DFT results

## Fe6Ga (space group C2/m), (010) surface
r²SCAN results
E_surf: 2.29 J/m^2